Computed values

compound  symmetry  system  functional  D(E) averaged from about 0.4 eV below to about 0.4 eV above E_F [states/eV per atom]  elastic strain energy [meV atom⁻¹]  shearing stress [GPa]
S8 V1 W3  Pmm2  shear strain of +2.4% between the [001] and [100] directions  PBE+D3(BJ)  0.236  2.842  2.225